Calculated properties

crystal; case; theory; remark; mixing enthalpy ΔH_mix with respect to WSe2 and WS2 in the same 2D structure [meV atom⁻¹]
W3Se5S; sheet; DFT (r2SCAN); doubtful: it includes the strain energy of another functional's geometry; 0.584
W3SeS5; 2D form; PET-OMAD-S+D3(BJ) (machine-learned potential); doubtful: the cell and its end members may not have kept one structure; -2.028